DFT results

Formula & Symmetry & Method & Total magnetic moment per atom [μB/atom] \\
\hline
LuFe3CoAs12 & R-3 & r²SCAN & 0.00 \\
SrCaSn2O6 & R3 & r²SCAN & 0.00 \\
AgZn$_2$InTe$_4$ (silver zinc indium telluride) & I$\bar{4}$2m, #121 & r²SCAN+rVV10 & 0.00 \\
SnBiSbTe & R3m & r²SCAN+rVV10 & 0.00 \\